DFT results

monoclinic HfO2 (No. 14), point defect Se_O, O site in a shell of 3 Hf, mean radius 2.08 Å, charge states +2 and +1 with net moments of 0 μB and 1 μB respectively by DFT-r2SCAN (remark: it has rearranged away from the named sites; one charge is never the lowest (negative U); such values missed their lab check) => photoluminescence linewidth at 0 K for recombination of a conduction-band electron with the defect in charge state +2 0.58 eV
GaN, point defect Pt_i, spin magnetic moments of 0 and 1 μB in charge states +2 and +1, respectively by HISS (remark: such values missed their lab check) => photoluminescence linewidth at 0 K for recombination of a conduction-band electron with the defect in charge state +2 0.30 eV
Si, O_i–H_i center, spin magnetic moments of 0 and 1 μB in charge states +1 and 0, respectively by HISS (remark: one charge is never the lowest (negative U); such values missed their lab check) => photoluminescence linewidth at 0 K for recombination of a conduction-band electron with the defect in charge state +1 0.09 eV, emission FWHM at 0 K for hole capture in charge state 0 0.18 eV
4H-SiC, vanadium replacing Si, at a cubic (k) Si lattice site, total spin moment 1 μB in the 0 charge state and 2 μB in the -1 charge state by DD-r2SCAN (remark: such values missed their lab check) => photoluminescence linewidth at 0 K for recombination of a conduction-band electron with the defect in charge state 0 0.44 eV, emission FWHM at 0 K for hole capture in charge state -1 0.43 eV
quartz (SiO2) (No. 154), point defect Va_O, spin state with total moment 1 μB for defect charge +1 and 0 μB for defect charge 0, metastable form of the defect at charge +1 by DD-r2SCAN (remark: one charge is never the lowest (negative U); such values missed their lab check) => photoluminescence linewidth at 0 K for recombination of a conduction-band electron with the defect in charge state +1 0.84 eV, emission FWHM at 0 K for hole capture in charge state 0 0.75 eV
β-Si3N4, point defect Mn_Si, spin magnetic moments of 4 and 5 μB in charge states -1 and -2, respectively by DFT-HSE06 (remark: such values missed their lab check) => photoluminescence linewidth at 0 K for recombination of a conduction-band electron with the defect in charge state -1 0.63 eV, emission FWHM at 0 K for hole capture in charge state -2 0.60 eV
monoclinic Ga2O3, point defect Va_O, on O bonded to 3 Ga at 1.91 Å on average, magnetization 0 μB per cell at charge +2 and 1 μB per cell at charge +1, not the lowest-energy form at charge +2 by HISS (remark: one charge is never the lowest (negative U); one vibration describes it poorly; the host also self-traps holes; such values missed their lab check) => emission FWHM at 0 K for hole capture in charge state +1 0.52 eV
Ge, point defect Ag_Ge, spin magnetic moments of 2 and 1 μB in charge states -1 and -2, respectively by DFT-HSE06 (remark: the spin is unsure; such values missed their lab check) => photoluminescence linewidth at 0 K for recombination of a conduction-band electron with the defect in charge state -1 0.07 eV, emission FWHM at 0 K for hole capture in charge state -2 0.05 eV